DFT results

## 4H-SiC [P63mc], vanadium (V, which isn't a vacancy) on Si's site next to a vacancy of C, 4H polytype, charge +1, spin 1, on the hexagonal site of C and the hexagonal site of Si, about C3v symmetry, nucleus: C with 3 Si at 1.86 to 1.89 Å and 1 V at 2.01 Å, 2.01 Å from the atom with the most spin, mean of 3 alike
HSE06 results
¹³C Fermi contact term a: -15.1 MHz
¹³C anisotropic hyperfine parameter b (A∥ = a + 2b): 0.33 MHz
net spin within the atom's Voronoi cell: -0.029 electrons
site-projected net spin of s character (PAW sphere): -0.005 electrons
p-orbital spin population in the atom's PAW sphere: -0.031 electrons

## diamond (C), pair made of a substitutional Ge dopant and a C self-interstitial (Ge_{C}–C_{i}), charge +1, spin 1/2, about C1 symmetry, nucleus: C with 4 C at 1.52 to 1.56 Å, 2.28 Å from the atom with the most spin
r2SCAN on HSE06 geometries results
remark: in a test radical the isotropic part was over 25% off the all-electron value
¹³C Fermi contact term a: 25.2 MHz
¹³C anisotropic hyperfine parameter b (A∥ = a + 2b): 2.44 MHz

## monoclinic ZrO2, pair made of C at the O position and C at the O position (C_{O}–C_{O}), charge +1, spin 1/2, on the O site with 3 Zr at a mean 2.09 Å and the O site with 3 Zr at a mean 2.09 Å, about C1 symmetry, nucleus: C with 1 C at 1.29 Å and 3 Zr at 2.24 to 2.69 Å, part of the defect, 1.29 Å from the atom with the most spin
r2SCAN on HSE06 geometries results
remark: in a test radical the isotropic part was over 25% off the all-electron value
¹³C Fermi contact term a: 19.8 MHz
¹³C anisotropic hyperfine parameter b (A∥ = a + 2b): 22.1 MHz

## w-AlN, pair made of C at the N position and C at the N position (C_{N}–C_{N}), charge +1, spin 1/2, about Cs symmetry, nucleus: C with 1 C at 1.61 Å and 4 Al at 1.87 to 2.30 Å, part of the defect and with the most spin, mean of 2 alike
r2SCAN on HSE06 geometries results
remark: this charge is never the stable one; in a test radical the isotropic part was over 25% off the all-electron value
¹³C Fermi contact term a: 38.0 MHz
¹³C anisotropic hyperfine parameter b (A∥ = a + 2b): 31.1 MHz

## sapphire (Al2O3), pair made of C at the O position and Mg at the Al position (C_{O}–Mg_{Al}), charge -1, spin 1, about C1 symmetry, nucleus: C with 3 Al at 1.90 to 2.07 Å and 1 Mg at 2.20 Å, part of the defect and with the most spin
PBEsol on HSE06 geometries results
¹³C Fermi contact term a: 27.0 MHz
¹³C anisotropic hyperfine parameter b (A∥ = a + 2b): -33.2 MHz
net spin within the atom's Voronoi cell: 1.403 electrons